DFT results

rhombohedral HgNd4S2 (R-3m) by Meep, on r²SCAN -> wire-grid polarisation extinction ratio for 365 nm light 13.8 dB, wire-grid transmittance T at λ = 365 nm 62 %
triclinic O8TiZr3 (P1) by r²SCANh -> calculated energy band gap 4.65 eV